Calculated properties

r2SCAN+rVV10 gives a free-standing (101) slab of tetragonal (P42/nmc) ZrO2 with 6 cation layers (planes indexed in a 3.6 Å × 3.6 Å × 5.2 Å cell, no surface passivation, 2 substitutional Nd (Zr site, 2nd cation layer) and 1 vacant O site per 45 Å² cell) (remark: not checked against measurements) a Nd substitution energy, hexagonal Nd2O3 consumed and monoclinic ZrO2 produced of -0.465 eV per Nd and a vacuum-level offset of the doped film minus that of the undoped film (dopant-side face relative to the opposite face) of -1.21 eV.